Task: estimate the HSE06 ΔSCF on r2SCAN+rVV10 geometries result for the amorphous Al2O3 surface at a coverage of 7.2 F atoms per nm² (remark: its lab check passed, but had no case like this; one small patch, and a learned potential made the glass; the surface is metastable, as it has a lower form; its calibration, in a metal, may not carry over).
Answer: aluminum 2p3/2 ionisation energy (interior line, approx. 5 Å below the surface, relative to vacuum, calibrated against a single measured line) 81.20 eV